First-principles data

Na2TeO3 (Pma2); RPBE; mean electron effective mass: 0.97 electron masses